Computed values

1. tetragonal P42/nmc HfO<sub>2</sub> with La and W substituting 12.5% and 6.25% of the cations, respectively, cell and ions relaxed to zero stress, single Hf<sub>26</sub>La<sub>4</sub>W<sub>2</sub>O<sub>64</sub> SQS cell: r2SCAN (remark: not checked against measurements; the tetragonal cell is distorted, and is tetragonal only on average) shortest pseudocubic lattice parameter 5.136 angstrom, intermediate pseudocubic lattice constant 5.150 angstrom, longest cell edge in the pseudocubic setting 5.341 angstrom
2. Be-doped, O-deficient tetragonal Hf<sub>0.5</sub>Zr<sub>0.5</sub>O<sub>2</sub> (P42/nmc) with Be on 6.25% of cation sites and compensating vacancies on 3.12% of O sites, cell and ions relaxed to zero stress, single Hf<sub>15</sub>Zr<sub>15</sub>Be<sub>2</sub>O<sub>62</sub> SQS cell: HSE06 (remark: not checked against measurements; the tetragonal cell is distorted, and is tetragonal only on average) shortest pseudocubic lattice parameter 5.074 angstrom, intermediate pseudocubic lattice constant 5.080 angstrom, longest cell edge in the pseudocubic setting 5.195 angstrom
3. Hf<sub>0.5</sub>Zr<sub>0.5</sub>O<sub>2</sub> in the orthorhombic Pbcn structure with 6.25% C substitution on the cation sublattice, cell and ions relaxed to zero stress, single Hf<sub>15</sub>Zr<sub>15</sub>C<sub>2</sub>O<sub>64</sub> SQS cell: r2SCAN+rVV10 (remark: not checked against measurements) shortest pseudocubic lattice parameter 4.910 angstrom, intermediate pseudocubic lattice constant 5.211 angstrom, longest cell edge in the pseudocubic setting 5.713 angstrom
4. antipolar Pbca phase of Hf<sub>0.5</sub>Zr<sub>0.5</sub>O<sub>2</sub> with 6.25% Si substitution on the cation sublattice, epitaxial constraint: polar phase (001), biaxial strain +1%, orientation of lowest energy for this phase, 1 SQS, Hf<sub>15</sub>Zr<sub>15</sub>Si<sub>2</sub>O<sub>64</sub>: r2SCAN (remark: not checked against measurements) shortest pseudocubic lattice parameter 4.953 angstrom, intermediate pseudocubic lattice constant 5.085 angstrom, longest cell edge in the pseudocubic setting 5.373 angstrom
5. antipolar Pbca phase of ZrO<sub>2</sub> with 6.25% Ge substitution on the cation sublattice, epitaxial constraint: polar phase (111), biaxial strain -1%, orientation of lowest energy for this phase, 1 SQS, Zr<sub>30</sub>Ge<sub>2</sub>O<sub>64</sub>: PBEsol (remark: not checked against measurements) shortest pseudocubic lattice parameter 5.004 angstrom, intermediate pseudocubic lattice constant 5.043 angstrom, longest cell edge in the pseudocubic setting 5.227 angstrom
6. tetragonal P42/nmc ZrO<sub>2</sub> with Mg and Mo substituting 3.12% and 3.12% of the cations, respectively, cell and ions relaxed to zero stress, single Zr<sub>30</sub>MgMoO<sub>64</sub> SQS cell: r2SCAN+rVV10 (remark: not checked against measurements) shortest pseudocubic lattice parameter 5.080 angstrom, intermediate pseudocubic lattice constant 5.082 angstrom, longest cell edge in the pseudocubic setting 5.198 angstrom
7. tetragonal P42/nmc Hf<sub>0.5</sub>Zr<sub>0.5</sub>O<sub>2</sub> with Y and P substituting 9.38% and 9.38% of the cations, respectively, cell and ions relaxed to zero stress, single Hf<sub>13</sub>Zr<sub>13</sub>Y<sub>3</sub>P<sub>3</sub>O<sub>64</sub> SQS cell: HSE06 (remark: not checked against measurements; the tetragonal cell is distorted, and is tetragonal only on average) shortest pseudocubic lattice parameter 5.086 angstrom, intermediate pseudocubic lattice constant 5.138 angstrom, longest cell edge in the pseudocubic setting 5.192 angstrom
8. monoclinic P21/c ZrO<sub>2</sub> with 6.25% cation-site Li doping and 4.69% of O sites vacant for charge compensation, cell and ions relaxed to zero stress, single Zr<sub>30</sub>Li<sub>2</sub>O<sub>61</sub> SQS cell: LDA (remark: not checked against measurements) shortest pseudocubic lattice parameter 5.102 angstrom, intermediate pseudocubic lattice constant 5.133 angstrom, longest cell edge in the pseudocubic setting 5.262 angstrom